Calculated properties

Ti-Cu-Al compound Ti3CuAl8 (Imm2), neutral Al-site vacancy (site 7 of 8), 24-atom cell, from the pure elements by DFT-r2SCAN → E_form 2.07 eV
lutetium manganese germanide (LuMn2Ge2) (I4/mmm) by DFT-r2SCAN (remark: doubtful) → mean atomic volume 16.4 Å3/atom